[DFT-r2SCAN] lithium hafnium oxide Li₈HfO₆ (R3̄, no. 148), v_O⁰ center, oxygen chemical potential at its upper limit: formation energy = 7.29 eV
[DFT-r2SCAN] LiYH4 (I41/a): magnetic moment = 0.00 μB per atom
[r²SCAN+U+rVV10] Cu14MgO16 (P1): volume = 10.1 Å³ per atom
[DFT-r2SCAN] dysprosium protactinium oxide DyPaO₄ (I4₁/a, no. 88), (310) surface plane: surface energy = 1.43 J/m²